Calculated properties

[BLYP] tetragonal VIr₄Fe₃ (space group I4/mmm) (remark: not the ground state): calculated E_gap = 0.00 eV
[r2SCANh] orthorhombic SnPb₂TeO₄Br₂ (space group Amm2): calculated E_gap = 2.32 eV
[evGW0@r2SCAN] hexagonal CaIn₂As₂ (space group P6₃/mmc): calculated E_gap = 0.61 eV
[GW (G₀W₀@r2SCAN)] monoclinic Sr₃MoO₆ (space group C2/m), at 5 GPa: calculated E_gap = 3.95 eV
[r2SCAN+rVV10] orthorhombic CrGeO₃ (space group Pmma), spins ferromagnetic (remark: doubtful: so small a gap may close between the k-points): calculated E_gap = 0.04 eV
[OFR2] CoIrNiSi6 (space group P3m1): calculated E_gap = 0.00 eV
[B3LYP] orthorhombic POCl₃ (space group Pmn2₁), at 4.5 GPa: calculated E_gap = 6.66 eV
[HSEsol] trigonal ordered Cs₀.₅K₀.₅PbAs (space group P3m1): calculated E_gap = 0.67 eV
[hybrid DFT (HSE06)] trigonal Sr₅PbTe₆ (space group P3̄1m): calculated E_gap = 2.76 eV
[DFT (r2SCAN)] monoclinic BaBiO₃ (space group C2/m), +1.5% uniaxial strain along [001]: calculated E_gap = 0.32 eV
[DFT (r2SCAN)] rhombohedral ordered ZnS₀.₂₅Te₀.₇₅ (space group R3m): calculated E_gap = 0.92 eV
[WC] tetragonal Rb₂CaMgSb₂ (space group P4̄m2), +1% uniaxial strain along [001]: calculated E_gap = 1.11 eV
[hybrid DFT (HSE06)] CdPb2ZnO4 (space group Imm2), at 7.5 GPa: calculated E_gap = 2.02 eV
[hybrid DFT (HSE06)] trigonal Ba₂PbS₃ (space group P3̄m1), P-3m1 order with 17% unlike pairs: calculated E_gap = 1.97 eV
[hybrid DFT (HSE06)] Ge3Se2S (space group Amm2), -1.6% biaxial strain in the (001) plane: calculated E_gap = 0.00 eV
[RS-DDH] triclinic C₇H₅I₂NO₂ (space group P1̄): calculated E_gap = 4.53 eV